First-principles data

ωB97X-D3(BJ) predicts that the reactant complex of the gas-phase protolysis GaF3 + (CH3)2NNH2 → Ga(CH3N(CH3)NH)F2 + HF (singlet) has a Ga-F distance (bond that the reaction breaks) of 1.77 Å, a Ga-F Mayer bond order (bond that the reaction breaks) of 0.94, a H-N distance (bond that the reaction breaks) of 1.02 Å, a H-N Mayer bond order (bond that the reaction breaks) of 0.97, a Ga-N distance (bond that the reaction forms) of 2.02 Å and a Ga-N Mayer bond order (bond that the reaction forms) of 0.62.